Simulation summary

rhombohedral Ni2 Sc3 (space group R-3, rhombohedral)
functional: r2SCAN+rVV10
unscreened plasma frequency along a: 1.62 eV
b-axis plasma energy ħω_p: 1.62 eV
Drude plasma frequency for E ∥ c: 1.99 eV
largest principal value of the plasma frequency tensor: 1.99 eV

monoclinic Nb2 Pd1 Se6 (space group C2/m, monoclinic)
functional: r2SCAN+rVV10
unscreened plasma frequency along a: 0.45 eV
b-axis plasma energy ħω_p: 2.92 eV
Drude plasma frequency for E ∥ c: 1.01 eV
largest principal value of the plasma frequency tensor: 2.92 eV

monoclinic In2 Sc3 Te6 (space group C2/m, monoclinic)
functional: r2SCAN+rVV10
unscreened plasma frequency along a: 2.05 eV
b-axis plasma energy ħω_p: 1.84 eV
Drude plasma frequency for E ∥ c: 2.28 eV
largest principal value of the plasma frequency tensor: 2.29 eV

α-BaAl2Ge2
functional: r2SCAN+rVV10
unscreened plasma frequency along a: 0.77 eV
b-axis plasma energy ħω_p: 1.18 eV
Drude plasma frequency for E ∥ c: 0.50 eV
largest principal value of the plasma frequency tensor: 1.18 eV

rhombohedral Na1 P2 Sn2 (space group R-3m, rhombohedral)
functional: r2SCAN+rVV10
unscreened plasma frequency along a: 2.99 eV
b-axis plasma energy ħω_p: 2.99 eV
Drude plasma frequency for E ∥ c: 1.71 eV
largest principal value of the plasma frequency tensor: 2.99 eV

tetragonal Au2 Sn1 Sr2 (space group P4/mbm, tetragonal)
functional: r2SCAN+rVV10
unscreened plasma frequency along a: 4.03 eV
b-axis plasma energy ħω_p: 4.03 eV
Drude plasma frequency for E ∥ c: 5.13 eV
largest principal value of the plasma frequency tensor: 5.13 eV

orthorhombic Co1 Ge2 Zr1 (space group Cmcm, orthorhombic)
functional: r2SCAN+rVV10
unscreened plasma frequency along a: 4.95 eV
b-axis plasma energy ħω_p: 2.61 eV
Drude plasma frequency for E ∥ c: 4.04 eV
largest principal value of the plasma frequency tensor: 4.95 eV

trigonal Au1 Ge1 Te1 (space group P3m1, trigonal)
functional: r2SCAN+rVV10
unscreened plasma frequency along a: 7.76 eV
b-axis plasma energy ħω_p: 7.76 eV
Drude plasma frequency for E ∥ c: 7.22 eV
largest principal value of the plasma frequency tensor: 7.76 eV

Nb3S2 (space group I4/mmm)
functional: r2SCAN+rVV10
unscreened plasma frequency along a: 5.20 eV
b-axis plasma energy ħω_p: 5.20 eV
Drude plasma frequency for E ∥ c: 2.43 eV
largest principal value of the plasma frequency tensor: 5.20 eV

Ta6Co7 (space group R-3m)
functional: r2SCAN+rVV10
unscreened plasma frequency along a: 1.77 eV
b-axis plasma energy ħω_p: 1.77 eV
Drude plasma frequency for E ∥ c: 1.28 eV
largest principal value of the plasma frequency tensor: 1.77 eV

L12 NbAl3
functional: r2SCAN+rVV10
unscreened plasma frequency along a: 5.76 eV
b-axis plasma energy ħω_p: 5.76 eV
Drude plasma frequency for E ∥ c: 5.76 eV
largest principal value of the plasma frequency tensor: 5.76 eV

orthorhombic Rh1 Y1 (space group Cmcm, orthorhombic)
functional: r2SCAN+rVV10
unscreened plasma frequency along a: 2.07 eV
b-axis plasma energy ħω_p: 1.71 eV
Drude plasma frequency for E ∥ c: 2.65 eV
largest principal value of the plasma frequency tensor: 2.65 eV

Nb3Ge2 (space group P4/mbm)
functional: r2SCAN+rVV10
unscreened plasma frequency along a: 4.16 eV
b-axis plasma energy ħω_p: 4.16 eV
Drude plasma frequency for E ∥ c: 2.59 eV
largest principal value of the plasma frequency tensor: 4.16 eV

orthorhombic Al1 Ba1 Pd2 (space group Pmmn, orthorhombic)
functional: r2SCAN+rVV10
unscreened plasma frequency along a: 5.16 eV
b-axis plasma energy ħω_p: 4.51 eV
Drude plasma frequency for E ∥ c: 1.95 eV
largest principal value of the plasma frequency tensor: 5.16 eV

orthorhombic B1 Bi2 O5 (space group Cmc21, orthorhombic)
functional: r2SCAN+rVV10
unscreened plasma frequency along a: 1.97 eV
b-axis plasma energy ħω_p: 3.09 eV
Drude plasma frequency for E ∥ c: 1.29 eV
largest principal value of the plasma frequency tensor: 3.09 eV

LiPdSn (space group P4/nmm)
functional: r2SCAN+rVV10
unscreened plasma frequency along a: 6.33 eV
b-axis plasma energy ħω_p: 6.33 eV
Drude plasma frequency for E ∥ c: 3.29 eV
largest principal value of the plasma frequency tensor: 6.33 eV

monoclinic As2 Pt2 Sr1 (space group P21/c, monoclinic)
functional: r2SCAN+rVV10
unscreened plasma frequency along a: 2.11 eV
b-axis plasma energy ħω_p: 3.85 eV
Drude plasma frequency for E ∥ c: 2.76 eV
largest principal value of the plasma frequency tensor: 3.85 eV